First-principles data

According to r2SCAN, K2HgSiSSe3 (space group Cm) has a median energy of the optical transitions of 5.500 eV.

At the rev-vdW-DF2 level, monoclinic GeO2Sn (space group Pc) (-0.5% biaxial strain parallel to (010)) shows a median energy of the optical transitions of 4.662 eV, an energy relative to the unstrained cell of 0.249 meV/atom and a mean in-plane stress, positive in tension of -0.241 GPa.